Calculated properties

## monoclinic CdZnTe2 (cadmium zinc telluride) [Cm, No. 8], Te_Zn, Wyckoff 2a (0.49, 0, 0.49), at the chemical potential limit that most favors the defect
r²SCAN+rVV10 with HSE06 band edges results
formation energy with the Fermi level at midgap: 1.31 eV

## triclinic TlRe3Se4Cl2 [P-1, No. 2], electron trapped by its own lattice distortion
r²SCAN+rVV10 results
remark: no self-trapped carrier was found
polaron binding energy: 0.00 eV

## triclinic SrSc2(SeO3)4 [P-1, No. 2]
r²SCAN with HSE06 band edges results
n-type pinning energy below the conduction band minimum: 2.71 eV

## bulk 2H-tungsten disulphide, Ni_i diffusion, neutral charge state
r2SCAN meta-GGA results
migration barrier in the (0 0 1) plane: 1.22 eV

## orthorhombic SRO, single scandium impurity atom
r2SCAN meta-GGA results
remark: it replaces Ru; with a chemical potential of -1.27 eV for the replaced atom
enthalpy of solution from the pure element: -8.55 eV

## beta-K2CO3 [C2/c], Ag on K's site, site 4e at 0 0.33 0.25
r²SCAN with HSE06 band edges results
transition level ε(+/0) measured from the VBM: 1.61 eV
donor ionization energy (+/0): 4.19 eV
transition level ε(0/2-) measured from the VBM: 4.20 eV
transition level ε(0/2-) measured down from the CBM: 1.59 eV

## orthorhombic BaF3 (barium fluoride) [Pmmn, No. 59], (001) facet, terminated by 2 F, with Ba beneath
r2SCAN meta-GGA results
computed band gap at the surface: 1.76 eV

## (21-30)-oriented wurtzite beryllium telluride surface [P63mc, No. 186], BeTe-terminated, with BeTe beneath, from the bulk band edges
HSE06 hybrid DFT results
electron affinity χ: 2.60 eV

## trigonal MnInGaF6 (manganese indium gallium fluoride) [P312, No. 149], (2-1-14) facet, F-terminated, with MnInGaF4 beneath
r²SCAN+U results
F surface-atom displacement along the outward normal, referenced to the slab center: -0.02 Å

## monoclinic Ag2Al2Te3Se [C2, No. 5]
r²SCAN+rVV10 results
first-neighbor distance r(Al–Se): 2.41 Å
first-neighbor distance r(Al–Te): 2.61 Å
first-neighbor distance r(Ag–Se): 2.67 Å

## orthorhombic GaAlO3 (gallium aluminum oxide) [Pna21, No. 33], (100) facet, terminated by 2 O (out of Ga2Al2O3), with Ga2Al2O (out of Ga2Al2O3) and 6 O beneath, from the bulk band edges
HSE06 hybrid DFT results
VBM depth below vacuum: 8.43 eV

## BaTi2F10 [C2/c], F vacancy, site 8f at 0.08 0.36 0.55
HSE06 hybrid DFT results
remark: further charges may be stable
transition level ε(+/0) measured from the VBM: 5.22 eV
donor ionization energy (+/0): 0.98 eV